First-principles data

compound; space group; system; functional; remark; initial-state Si 2p core-level shift ΔEB with respect to the perfect crystal for the atom at 3.9 Å from the defect centre [eV]
hafnium silicate; #141; Vac_Hf–F_O complex, in the q = -1 charge state; r2SCAN; such values missed their lab check; -0.94